With BEEF-vdW on rescaled rev-vdW-DF2 geometries, we obtain for Al/Sc-terminated Al3Sc(111) with one Sc atom 2.6 Å below the surface replaced by W (remark: the same calculation in rev-vdW-DF2 missed its lab check on pure metals) a ΔE_sub (W from W(s), Sc to Sc(s)) of 1.51 eV and a segregation energy relative to the equivalent site 4.9 Å below the surface (negative if this site is favored) of -0.41 eV. Calculations on substitutional Na on the Ti site in amorphous Ti42C17N41 (averaged over sites) with PBEsol on r2SCAN geometries (remark: not checked against measurements; a learned potential made the glass) yield an E_sub (vs. bulk Na and bulk Ti) of 4.08 eV. Calculations on B in place of one Al atom 2.1 Å below the Al/Ni-terminated NiAl(110) surface with rev-vdW-DF2 (remark: this method missed its lab check on pure metals) yield a formation energy of substitutional B at the Al site relative to BH3(g) − 3/2 H2(g) and Al(s) of 0.74 eV and a segregation energy relative to the equivalent site 4.2 Å below the surface (negative if this site is favored) of -0.29 eV. With RPBE on rescaled rev-vdW-DF2 geometries, we obtain for the IrAl(110) slab with one Pt atom substituted at the Al site 4.4 Å below its Al/Ir-terminated surface (remark: the same calculation in rev-vdW-DF2 missed its lab check on pure metals) a ΔE_sub (Pt from Pt(s), Al to Al(s)) of 3.34 eV.